Calculated properties

We ran PET-OMat-S (machine-learned potential) on the point defect Pt_Ni in B20 NiSi (1 in 16) and found that its substitution energy is 0.30 eV.

When the point defect Cu_Zn (site 5 of 5) in Zn5MgO6 (space group Cm) (1 in 15) is calculated with MACE-MPA-0 (machine-learned potential), the substitution energy is 2.21 eV.

When the point defect Al_Sn (site 1 of 2) in ordered SnW0.5Mo0.5S4 (space group Pmm2) (1 in 4) is calculated with PET-OMat-S (machine-learned potential) (remark: doubtful: it includes the strain energy of another functional's geometry), the substitution energy is -1.68 eV.

When the point defect In_Mg in GaScMgO4 (space group R3m) (1 in 4) is calculated with DFT-PBEsol, the substitution energy is 4.18 eV.

When Br substituting for S (site 3 of 4) in NbW3S8 (space group Pmm2) (1 in 16) is calculated with DFT (LDA) (remark: doubtful: it includes the strain energy of another functional's geometry), the substitution energy is -0.19 eV.

We ran PBE+D3(BJ) on the point defect Zr_Hf in β-HfNI (1 in 8) and found that its substitution energy is 0.05 eV.

When Ga substituting for Si (14-fold site) in TiTaSi4 (space group F222) (1 in 24) is calculated with DFT-PBEsol, the substitution energy is 0.42 eV.

When the point defect Zn_In in ordered Al0.5In0.5 (space group P4/mmm) (1 in 16) is calculated with DFT (r2SCAN), the substitution energy is 0.03 eV.